Simulation summary

When TaSb₂N₃ [P4/mmm, tetragonal] is calculated with r2SCAN meta-GGA, the average volume per atom is 14 A^3/atom.
When intermetallic HfFeIrZn [F4̄3m, cubic] is calculated with MS-B86bl, the average DOS within approximately ±0.2 eV of the Fermi level is 0.979 states/eV per atom, the Fermi velocity averaged over the Fermi surface is 2.181 10⁵ m/s, the DOS spin polarization near E_F is -75.09 % and the largest on-site spin moment is 1.059 μB.